Pt$_2$Ni$_3$ [C2/m] by PBE -> E$_{form}$ -0.07 eV atom⁻¹